First-principles data

[DFT (r2SCAN)] a-GaZnO (Ga:Zn = 2:1), O atom (bonded to 2 Ga and 1 Zn; to 3 Ga and 1 Zn without the defect; 2.83 Å from the defect) at interstitial H (charge -1; as a hydroxyl; nearest metals Zn at 2.3 Å, Ga at 2.4 Å, Ga at 2.5 Å, Ga at 2.7 Å and Ga at 2.8 Å) (remark: such values missed their lab check; a learned potential made the glass; metals trap two of the electrons; includes a lasting rearrangement of the glass): nuclear quadrupole coupling constant C_Q of ¹⁷O = 5.55 MHz, EFG tensor asymmetry = 0.60
[hybrid DFT (HSE06)] O vacancy with added H and F near the interface of amorphous HfO2 on amorphous SiO2, 1.2 Å into the amorphous HfO2 from interface 1 (remark: one site in one model): integrated spin density in charge state +2 = 0.00 μ_B
[PBEsol on HSE06 geometries] α-quartz SiO2 (space group P3221), B on Si's site next to S on O's site, charge +2, spin 1/2, about C1 symmetry, nucleus: S with 1 O at 1.58 Å and 1 Si at 2.36 Å, part of the defect and with the most spin: N↑ − N↓ in the atom's Voronoi cell = 0.666 electrons
[r2SCAN on HSE06 geometries] wurtzite zinc oxide (space group P63mc), N_O–Li_i, charge +1, spin 1/2, about Cs symmetry, nucleus: Zn with 3 O at 1.97 to 2.00 Å and 1 N at 1.98 Å, 1.98 Å from the atom with the most spin: CQ(⁶⁷Zn) = 10.7 MHz, N↑ − N↓ in the atom's Voronoi cell = 0.032 electrons
[DFT (r2SCAN)] glassy Ga2O3, Ga atom (bonded to 5 O; 2.62 Å from the defect) at interstitial H (charge +1; as a hydroxyl; nearest metals Ga at 2.4 Å, Ga at 2.4 Å, Ga at 2.6 Å, Ga at 2.7 Å and Ga at 3.4 Å) (remark: such values missed their lab check; a learned potential made the glass): nuclear quadrupole coupling constant C_Q of ⁷¹Ga = -23.3 MHz, EFG tensor asymmetry = 0.25
[ωB97X-D3(BJ)] formation of Ir(SiCl3)Cl2 from IrCl3 and SiCl2 via gas-phase insertion: d(Ir–Cl) of the broken bond in the product = 3.52 Å, Mayer's bond order for the ruptured iridium-chlorine bond in the reaction product = 0.04, Ir-Si distance in the product (new bond) = 2.30 Å, Ir–Si Mayer bond order in the product (new bond) = 1.03, Si-Cl distance in the product (new bond) = 2.03 Å, Si–Cl Mayer bond order in the product (new bond) = 1.23
[DFT (r2SCAN)] CuAu-I ordered In0.5Ga0.5As, Be_Ga–Vac_As, In and Ga in alternate (001) planes (the real alloy is mostly random), charge 0 (remark: the vacancy's electrons may be shared out unevenly): mean Bader charge on 2 As atoms at 4.4 Å from the defect centre = -0.69 e, mean Bader charge on 2 In atoms at 4.9 Å from the defect centre = 0.70 e, Bader atomic charge at a single Ga site (distance to defect centre: 5.0 Å) = 0.68 e
[r2SCAN+rVV10] antipolar orthorhombic (Pbca) ZrO2 with Ba on 3.12% of the cation sites and Ta on 6.25% of the cation sites, stress-free, one quasi-random Zr29Ta2BaO64 cell: crystal volume per cation-sublattice site = 33.92 Å^3
[r2SCAN+rVV10] GeS2 with an amorphous structure, reaction S-S + CH3OH → S-OCH3 + H-S of one molecule with one S-S bond, at one 2.05 Å bond picked as typical, with the attacked S bonded to 1 S and 1 Ge, and the leaving S to 1 S and 1 Ge at an angle of 93° to the bond, at the transition state (remark: a learned potential made the glass; the highest of 2 saddles): partial charge of the attacked sulfur from Bader analysis = 0.39 e, AIM charge on the departing sulfur atom = -0.21 e, q_Bader(O of the molecule) = -1.06 e, QTAIM charge of the transferred H atom = 0.05 e
[rev-vdW-DF2] adsorbate-free monoclinic ZrO2(001) surface, ordered monolayer of the alcohol C4H10O (R-OH → RO* + H*, R = butyl, H* on a surface anion), 3.73 molecules per nm², 1 per cell (remark: this kind of calculation missed its lab check; such changes were mostly too negative; the surface may rebuild to a lower form): surface-dipole contribution to the work function change on coating (vacuum-level step, no band bending) = -1.30 eV
[PBEsol ΔSCF on r2SCAN+rVV10 geometries] bare monoclinic HfO2(-111), C atom (in C3H9OSi; bonded to 3 H and Si; C-Si 1.86 Å; one of 2 alike) of reacted SiMe3(OH) (split into C3H9OSi (on Hf) and H (on O)), coverage 0.76 per nm² (remark: its lab check passed, but had no case like this; other products may be lower): BE(C 1s) relative to E_vac of the surface prior to adsorption (single-line experimental calibration) = 288.97 eV
[r2SCAN ΔSCF on r2SCAN+rVV10 geometries] clean α-Al2O3(0001) surface, Si atom (in Cl2Si; bonded to 2 Cl, and to 3 O of the surface) of the adsorbed product of the step SiCl3* → SiCl2* + Cl* (earlier: Si2Cl6 dissociates at its bond to SiCl3; SiCl3 = trichlorosilyl), coverage 0.73 per nm² (remark: not checked against measurements; the product may have lower forms; less sure, as electrons probably drifted into a level that the hole pulls down): BE(Si 2p3/2) − BE(Si 2p3/2, Si bonded to 3 Cl and Si in Si2Cl6 gas) = -0.28 eV, Si 2p3/2 BE shift due to final-state effects (ref. Si bound to 3 Cl and Si in Si2Cl6 vapour) = -0.81 eV
[HSE06 on r2SCAN+rVV10 geometries] γ-InSe:As (R3m) with 3.12% of Se replaced by As (5.3 × 10^20 cm^-3), bulk layered crystal, periodic array of neutral dopants, site beside 3 In (in its layer's lower half, along z), at the undoped r2SCAN+rVV10 lattice, site symmetry 3m, no spin-orbit coupling (remark: not checked against measurements; another form is close in energy, and other methods may prefer it): ΔEV on doping (host-core aligned) = 0.204 eV, retained spectral weight at the valence band maximum (VBM) = 87 %, percentage contribution of arsenic to the valence band maximum (VBM) = 8.9 %, CBM shift upon doping, with host-core alignment = 0.056 eV, Bloch character retained by the conduction band edge = 99 %, proportion of the CBM wavefunction residing on As = 1.2 %
[BEEF-vdW on rescaled rev-vdW-DF2 geometries] interstitial fluorine just below the aluminum-terminated (100) surface of NiAl, the most weakly bound atom of an adsorbed layer of 4.5 F atoms/nm² (3 per cell), with the others left on the surface, most stable site up to 2.15 Å deep (remark: the same calculation in rev-vdW-DF2 missed its lab check on pure metals; metastable, as a structure with another adatom moved lies lower; reference state: metastable, as a structure with another adatom moved lies lower): relative energy vs. surface F = 3.84 eV
[r2SCAN+rVV10//rev-vdW-DF2] reaction Hf(NH2)CpCl3* → HfCp(NH)Cl3* + H* on Hf/N-terminated HfN(100) (remark: this method puts whole depositions too far uphill): reaction energy with each species adsorbed separately = -0.97 eV
[rev-vdW-DF2] the reaction HCOO* → CO2* + H* on Rh(100) (remark: not checked against measurements): reaction energy with each species adsorbed separately = 0.01 eV